Relaxed structures from a DFT study of Ga on Si's site near the interface of Si3N4 on the polar faces of GaN

They can include metastable forms and reference structures, such as a clean host or a free molecule. Learned potentials proposed many of the starting structures, and made any amorphous part.

A periodic cell (Ga151H42N292Si99, charge -1), relaxed in HSE06:
584
Lattice="11.0371 11.4701 0 -11.9201 11.4701 0 -0.2932 -0.2245 23.9293" pbc="T T T"
H -4.24 10.304 0.021
H 7.222 10.303 0.035
N -1.759 12.701 0.446
N 9.724 12.703 0.448
N 0.031 6.629 0.536
N -0.407 18.099 0.543
N -2.292 4.406 0.683
N -2.736 15.874 0.686
N 0.766 3.567 0.831
N 2.166 8.858 0.837
N -0.94 9.636 0.788
N -7.17 11.09 0.773
N 4.299 11.091 0.788
N -4.925 13.436 0.819
N 6.553 13.436 0.819
N -8.078 14.185 0.835
N 3.397 14.187 0.836
N 0.321 15.036 0.834
N -5.787 16.452 0.761
N 5.693 16.453 0.759
N 1.727 20.33 0.837
N -1.381 21.107 0.791
N 3.058 5.777 0.885
N -3.172 7.358 0.925
N -6.212 8.08 0.897
N 5.266 8.08 0.902
N -10.232 11.904 0.86
N 1.243 11.903 0.861
N 2.616 17.249 0.884
N -3.614 18.828 0.933
N -4.061 10.403 1.008
N 7.415 10.405 1.019
Ga -1.343 7.839 1.348
Ga -2.248 10.972 1.317
Ga 9.231 10.973 1.318
Ga -3.179 13.97 1.253
Ga 8.3 13.971 1.252
Ga 0.406 1.683 1.36
Ga -0.525 4.874 1.412
Ga 4.755 6.262 1.417
Ga 1.78 7.03 1.365
Ga 0.84 10.183 1.393
Ga -0.04 13.152 1.36
Ga -6.227 14.645 1.409
Ga 5.249 14.646 1.405
Ga -0.967 16.346 1.414
Ga 4.315 17.732 1.414
Ga 1.341 18.502 1.368
Ga -1.784 19.31 1.351
Ga 0.4 21.654 1.393
Ga 2.585 4.083 1.464
Ga -3.631 5.562 1.454
Ga -7.56 9.34 1.491
Ga 3.916 9.339 1.497
Ga -5.389 11.741 1.45
Ga 6.085 11.744 1.455
Ga -8.541 12.372 1.451
Ga 2.932 12.376 1.454
Ga 2.141 15.555 1.463
Ga -4.073 17.032 1.457
Ga -4.478 8.615 1.56
Ga 7 8.615 1.566
N 0.356 1.744 3.337
N -0.511 4.832 3.334
N -1.374 7.845 3.311
N -2.261 10.938 3.297
N 9.219 10.939 3.299
N -0.09 13.213 3.337
N -3.123 13.977 3.271
N 8.356 13.977 3.269
N -0.954 16.304 3.336
N -1.814 19.317 3.313
N 2.569 4 3.407
N -3.603 5.55 3.376
N 4.816 6.318 3.388
N 1.689 7.089 3.352
N -7.568 9.366 3.41
N 3.907 9.364 3.415
N 0.811 10.122 3.365
N -5.388 11.665 3.403
N 6.089 11.667 3.406
N -8.443 12.419 3.403
N 3.031 12.42 3.404
N -6.267 14.733 3.37
N 5.21 14.734 3.366
N 2.126 15.472 3.405
N -4.046 17.021 3.378
N 4.375 17.788 3.384
N 1.249 18.562 3.353
N 0.373 21.594 3.365
N -4.476 8.612 3.463
N 7.002 8.613 3.469
Ga 0.802 3.51 3.999
Ga -2.267 4.269 3.98
Ga 3.023 5.806 3.978
Ga -0.054 6.6 4.017
Ga -3.128 7.333 4.018
Ga 2.119 8.86 4.022
Ga -0.952 9.645 3.976
Ga -4.024 10.427 4.009
Ga 7.455 10.429 4.008
Ga -10.237 11.923 3.985
Ga 1.238 11.922 3.984
Ga -1.831 12.707 3.991
Ga 9.65 12.709 3.99
Ga -4.909 13.467 3.956
Ga 6.57 13.47 3.954
Ga -8.019 14.204 4.028
Ga 3.458 14.206 4.026
Ga 0.36 14.981 3.995
Ga -2.71 15.74 3.982
Ga -5.817 16.501 4.022
Ga 5.661 16.501 4.019
Ga 2.583 17.277 3.978
Ga -0.494 18.073 4.016
Ga -3.569 18.805 4.018
Ga 1.681 20.333 4.022
Ga -1.39 21.117 3.977
Ga -6.25 8.084 4.058
Ga 5.228 8.085 4.06
Ga -7.135 11.158 4.058
Ga 4.34 11.159 4.056
N -2.265 4.274 5.931
N 3.019 5.805 5.944
N -0.957 9.643 5.934
N -4.916 13.456 5.927
N 6.564 13.46 5.924
N 0.365 14.98 5.947
N -2.709 15.747 5.932
N 2.58 17.274 5.942
N -1.391 21.116 5.935
N -1.385 1.225 5.951
N 0.808 3.51 5.954
N -0.07 6.58 5.963
N -3.139 7.341 5.958
N -6.253 8.095 5.991
N 5.225 8.097 5.993
N -9.347 8.875 5.968
N 2.126 8.872 5.969
N -4.028 10.412 5.96
N 7.452 10.415 5.958
N -7.137 11.158 6
N 4.338 11.159 5.995
N -10.232 11.928 5.958
N 1.241 11.926 5.956
N -1.832 12.691 5.952
N -8.02 14.212 5.978
N 3.457 14.212 5.974
N -5.805 16.504 5.964
N 5.673 16.502 5.958
N -0.509 18.054 5.961
N -3.578 18.815 5.958
Ga 0.38 1.731 6.624
Ga -2.718 2.491 6.584
Ga 2.576 4.024 6.6
Ga -0.502 4.785 6.594
Ga -3.597 5.548 6.567
Ga 4.78 6.301 6.597
Ga 1.708 7.082 6.594
Ga -1.38 7.874 6.604
Ga -4.477 8.622 6.581
Ga 7.003 8.626 6.579
Ga -7.584 9.37 6.616
Ga 3.889 9.372 6.611
Ga 0.802 10.148 6.615
Ga -10.668 10.15 6.618
Ga -2.267 10.909 6.611
Ga 9.217 10.913 6.603
Ga -5.362 11.678 6.601
Ga 6.113 11.683 6.591
Ga -8.475 12.435 6.624
Ga 3 12.436 6.618
Ga -0.067 13.203 6.619
Ga -3.16 13.962 6.582
Ga -6.248 14.713 6.59
Ga 5.228 14.713 6.59
Ga 2.133 15.493 6.598
Ga -0.941 16.259 6.587
Ga -4.036 17.027 6.57
Ga 4.341 17.768 6.599
Ga 1.272 18.554 6.591
Ga -1.819 19.347 6.605
N -2.723 2.492 8.533
N -0.491 4.784 8.545
N -3.601 5.556 8.501
N -6.692 6.286 8.543
N 4.782 6.294 8.542
N 1.711 7.084 8.535
N -4.485 8.623 8.523
N 6.993 8.631 8.523
N 3.882 9.358 8.55
N 6.097 11.671 8.547
N -3.166 13.967 8.53
N -6.255 14.708 8.539
N 5.218 14.706 8.536
N -0.928 16.26 8.532
N -4.042 17.044 8.507
N 1.278 18.557 8.529
N 0.389 1.726 8.596
N 2.577 4.02 8.558
N -1.376 7.897 8.551
N -7.586 9.355 8.554
N -10.659 10.146 8.585
N 0.804 10.141 8.581
N -2.271 10.906 8.57
N 9.215 10.912 8.555
N -5.374 11.664 8.563
N -8.473 12.436 8.578
N 2.995 12.434 8.568
N -0.062 13.2 8.585
N 2.131 15.486 8.552
N -1.814 19.373 8.553
Ga -2.278 4.29 9.137
Ga -0.06 6.594 9.142
Ga -3.15 7.344 9.125
Ga -6.248 8.075 9.146
Ga 5.226 8.087 9.133
Ga -2.713 15.77 9.12
Ga -0.491 18.068 9.135
Ga -3.586 18.834 9.138
Ga -1.394 1.225 9.197
Ga 0.835 3.511 9.245
Ga -5.356 5.011 9.162
Ga 3.011 5.802 9.202
Ga -9.346 8.855 9.226
Ga 2.122 8.858 9.218
Ga -4.04 10.393 9.194
Ga 7.442 10.415 9.167
Ga -7.161 11.138 9.182
Ga 4.313 11.146 9.174
Ga -1.84 12.697 9.192
Ga -4.929 13.451 9.189
Ga 6.545 13.454 9.187
Ga -8.023 14.221 9.218
Ga 3.45 14.216 9.219
Ga 0.388 14.984 9.241
Ga -5.799 16.49 9.152
Ga 2.571 17.265 9.201
Ga -0.942 9.673 9.285
Ga -10.213 11.908 9.285
Ga 1.252 11.908 9.267
Ga -1.374 21.154 9.279
N -3.141 7.358 11.037
N -2.717 15.808 11.033
N -0.487 18.096 11.045
N -1.412 1.235 11.132
N -2.283 4.319 11.058
N -5.342 4.973 11.104
N 3.009 5.811 11.148
N -0.065 6.621 11.059
N -6.235 8.036 11.08
N 5.237 8.061 11.076
N 7.426 10.428 11.123
N -7.197 11.087 11.118
N 4.275 11.096 11.108
N -1.867 12.709 11.13
N 6.543 13.439 11.145
N -5.795 16.462 11.094
N 2.567 17.261 11.141
N -3.583 18.873 11.068
N 0.839 3.525 11.239
N -9.331 8.825 11.182
N 2.129 8.83 11.176
N -4.056 10.385 11.164
N 1.247 11.882 11.227
N -4.928 13.437 11.154
N -8.021 14.228 11.172
N 3.444 14.213 11.164
N 0.38 14.995 11.233
N -0.943 9.727 11.316
N -10.196 11.89 11.262
N -1.361 21.225 11.285
Ga -2.71 2.541 11.719
Ga -0.523 4.851 11.658
Ga -3.614 5.599 11.723
Ga -6.681 6.235 11.715
Ga 4.801 6.268 11.704
Ga -1.398 7.879 11.735
Ga -4.482 8.57 11.71
Ga 6.986 8.635 11.65
Ga 3.909 9.295 11.736
Ga -5.443 11.63 11.718
Ga 6.024 11.658 11.709
Ga -3.144 14.04 11.699
Ga -0.962 16.341 11.661
Ga -4.052 17.086 11.697
Ga -1.791 19.375 11.74
Ga 0.354 1.704 11.847
Ga 1.665 7.048 11.819
Ga -7.546 9.272 11.756
Ga -0.094 13.176 11.837
Ga -6.252 14.697 11.775
Ga 5.21 14.678 11.801
Ga 1.243 18.509 11.827
Ga 2.615 4.058 11.927
Ga -2.359 10.999 11.866
Ga 9.132 10.995 11.873
Ga -8.428 12.431 11.861
Ga 3.012 12.423 11.865
Ga 2.161 15.51 11.927
Ga -10.552 10.094 12.014
Ga 0.905 10.103 12.001
H 0.227 1.5 13.387
H 3.117 12.469 13.425
H -8.158 12.603 13.445
H -0.221 12.976 13.382
N -2.956 14.425 13.546
N -2.535 2.855 13.569
N -0.693 5.152 13.584
N -3.394 5.719 13.636
N -6.47 6.07 13.609
N 5.048 6.193 13.606
N -1.495 7.774 13.627
N -4.492 8.232 13.593
N 6.852 8.698 13.623
N -5.807 11.501 13.553
N 5.743 11.453 13.567
N -1.134 16.686 13.587
N -3.918 17.196 13.573
N -1.742 19.386 13.605
N 1.377 7.108 13.741
N -7.4 8.666 13.745
N 2.985 4.326 13.802
N 3.981 8.723 13.754
N 5.125 14.575 13.838
N 2.505 15.724 13.8
N 1.026 18.557 13.754
N 8.494 11.3 13.928
N -2.894 11.478 13.94
N -6.324 14.642 13.864
H -0.022 4.493 14.004
N -9.891 9.797 13.966
N 1.501 9.796 13.961
H -0.487 16.008 14.014
Si -2.342 4.488 14.078
H -7.185 9.596 14.133
H 4.126 9.671 14.131
H 6.089 14.818 14.091
H -5.35 14.887 14.073
Si -2.797 16.068 14.058
Si -3.084 7.362 14.152
Si -5.981 7.573 14.196
Si 5.429 7.724 14.221
Ga -3.471 18.952 14.169
Si -0.239 6.79 14.261
Si 6.916 10.44 14.283
Si -0.613 18.322 14.268
Si 4.12 16.066 14.355
Si -7.332 16.177 14.358
H 0.488 2.625 14.466
Si 2.325 8.331 14.494
H 9.261 10.865 14.479
H -2.157 10.985 14.494
H 0.004 14.135 14.46
Si 1.969 19.791 14.484
Si -4.515 11.199 14.627
Si -6.311 12.826 14.585
Si 5.367 12.727 14.697
Si -3.072 13.2 14.712
Si 8.282 13.073 14.765
N 0.581 3.375 15.154
N 0.108 14.875 15.155
Si 2.198 3.914 15.263
Si -10.563 10.575 15.264
Si 0.875 10.603 15.258
N -4.655 12.861 15.29
Si 1.736 15.373 15.274
N -10.389 12.257 15.506
N 1.085 12.273 15.522
N 6.791 13.073 15.48
N -2.248 4.302 15.744
N -0.822 10.667 15.688
N -2.718 15.819 15.729
N -1.221 22.077 15.703
N -8.534 14.206 15.831
N -1.375 1.787 15.875
N -5.776 7.637 15.906
N 5.697 7.66 15.916
N -3.009 7.835 15.854
N 6.577 10.15 15.929
N -4.882 10.173 15.918
N -7.252 11.935 15.904
N 4.237 11.914 15.897
N -1.819 13.321 15.918
N 2.919 14.211 15.864
N -0.394 6.762 16.012
N -0.814 18.266 16.03
N -3.424 19.429 15.989
N -7.211 16.315 16.091
N 4.269 16.283 16.091
Si -0.861 3.41 16.153
N -8.656 8.036 16.18
N 2.796 8.04 16.174
Si -1.313 14.951 16.162
Si -0.102 0.773 16.272
H -2.382 5.105 16.338
Si -0.535 12.292 16.294
Si -8.894 12.646 16.273
Si 2.606 12.64 16.271
H -2.879 16.607 16.341
N 1.954 5.246 16.404
Si -4.434 8.582 16.428
N 1.512 16.716 16.411
Si 7.043 8.586 16.523
Si -1.671 7.567 16.895
Si -7.087 7.915 16.905
Si 4.372 7.939 16.909
N -10.15 10.038 16.911
N 1.272 10.017 16.892
Si -6.198 10.861 16.914
Si 5.3 10.874 16.902
Si -2.083 19.076 16.939
Si -7.378 14.813 16.971
Si 4.1 14.794 16.991
Si 0.486 5.722 17.149
H -5.5 13.518 17.059
H 5.976 13.535 17.06
Si 3.447 5.398 17.207
Si 3.012 16.848 17.202
Si 0.058 17.221 17.16
Si -0.376 10.202 17.3
Si -0.764 21.662 17.325
N -7.21 9.567 17.532
N 4.241 9.586 17.522
N -0.408 4.18 17.602
Si -8.942 9.157 17.608
Si 2.51 9.174 17.596
N -0.858 15.686 17.612
N -6.224 13.827 17.713
N 5.235 13.8 17.739
H -4.668 6.044 17.843
N -1.18 8.908 17.932
N -9.323 12.83 17.919
N 2.175 12.806 17.927
H -5.09 17.543 17.861
N -0.126 0.308 18.014
N -0.583 11.788 18.013
N -1.542 20.377 17.998
N -2.075 6.418 18.089
N 4.065 6.702 18.107
N -4.386 8.768 18.145
N -2.494 17.911 18.122
N 3.633 18.155 18.104
N 3.511 4.001 18.196
N 7.055 8.767 18.217
N -5.068 11.589 18.171
N 6.415 11.569 18.195
N 3.064 15.467 18.214
H -9.892 12.098 18.316
H 1.633 12.063 18.338
N 0.603 6.731 18.58
H 8.34 13.585 18.59
N 0.183 18.198 18.609
H -3.167 13.613 18.663
Si -3.547 5.979 18.794
Si -3.97 17.479 18.815
Si -4.105 10.358 18.873
Si 7.37 10.356 18.918
Si -9.234 14.198 18.933
Si 2.242 14.186 18.936
Si -1.415 3.874 19.038
N -1.831 2.192 19.117
Si -6.011 12.75 19.146
Si 5.473 12.734 19.149
N -2.269 13.68 19.131
Si -1.853 15.364 19.052
N -3.119 4.416 19.34
N -9.357 8.842 19.345
N 2.107 8.843 19.333
N -3.558 15.904 19.344
Si -1.105 0.676 19.42
Si -0.909 6.499 19.371
Si -1.553 12.156 19.425
Si -1.332 17.983 19.401
N -2.496 10.669 19.498
N 8.99 10.662 19.522
Si -1.367 9.29 19.634
Si -4.969 8.12 19.708
Si -1.786 20.768 19.673
Si 4.277 6.279 19.827
Si 6.501 8.121 19.766
Si 3.846 17.734 19.822
Si 1.602 7.259 19.925
Si 1.182 18.727 19.946
N 1.319 3.027 19.967
N -6.929 11.4 19.953
N 4.543 11.396 19.971
N 0.862 14.491 19.962
N -0.545 4.961 20.068
N -8.088 13.759 20.112
N 3.363 13.761 20.143
N -0.981 16.438 20.089
N -3.974 6.855 20.243
N -6.49 16.376 20.181
N 4.997 16.364 20.184
N 2.565 5.856 20.265
N -1.576 7.764 20.313
N -6.573 7.919 20.267
N 4.892 7.919 20.298
N -4.831 9.748 20.311
N 2.141 17.323 20.285
N -4.413 18.327 20.277
Si -4.363 4.029 20.435
N 6.644 9.752 20.359
N 5.958 13.936 20.373
N -5.514 13.953 20.36
Si -4.803 15.52 20.436
N -2.008 19.243 20.351
N -9.768 11.788 20.503
N 1.702 11.781 20.51
Si 1.13 4.652 20.605
N -0.026 9.883 20.589
Si -9.745 10.061 20.584
Si 1.721 10.056 20.579
Si 0.695 16.118 20.612
N -0.449 21.356 20.637
Si -6.684 9.735 20.797
Si 4.786 9.743 20.82
Si -8.135 12.2 20.795
Si 3.335 12.197 20.807
Si -7.015 14.833 20.754
Si 4.459 14.824 20.758
Si 1.142 1.599 21.049
Si 0.697 13.067 21.05
N -0.479 0.939 21.139
H -0.383 10.698 21.1
N -0.925 12.402 21.141
H -0.8 22.173 21.146
Si -2.782 7.365 21.461
N 0.698 7.355 21.544
H 0.152 8.214 21.493
Si -3.218 18.841 21.49
H -0.264 19.688 21.517
N 0.272 18.822 21.561
N -8.323 9.884 21.672
N 3.14 9.882 21.68
Si -4.206 10.085 21.909
Si 7.267 10.088 21.947
N -4.108 4.293 22.174
N -3.542 11.742 22.151
N 7.936 11.745 22.168
N -4.552 15.769 22.177
N 0.777 4.825 22.316
N -3.271 8.735 22.317
N 0.341 16.291 22.325
N -1.93 6.02 22.358
N 8.204 8.735 22.351
N -5.935 10.145 22.398
N 5.529 10.143 22.428
N -7.397 15.099 22.413
N 4.083 15.098 22.418
N -2.367 17.488 22.373
Si -1.663 1.255 22.506
N 1.683 2.299 22.537
N -1.352 3.029 22.528
H -4.346 12.284 22.481
H 7.133 12.296 22.488
N -7.836 12.407 22.472
N 3.631 12.403 22.484
Si -2.107 12.724 22.503
N 1.236 13.767 22.538
N -1.796 14.497 22.529
H -5.979 6.114 22.562
H 5.493 6.115 22.566
Si -0.165 6.229 22.637
Si -0.599 17.696 22.646
Si -2.505 4.391 22.836
Si -2.947 15.861 22.84
Si -6.129 16.187 22.938
Si 5.351 16.186 22.935
Si 0.385 3.348 23.038
Si -7.413 10.827 22.951
Si 4.049 10.826 22.967
Si -8.487 13.872 23.042
Si 2.987 13.874 23.043
Si -0.06 14.816 23.041
H 1.931 8.637 23.747
H -1.303 9.394 23.699
H 1.488 20.105 23.746
H -1.746 20.865 23.702
H -3.515 7.293 23.846
H -6.464 7.909 23.809
H 5.014 7.913 23.814
H -3.959 18.771 23.854
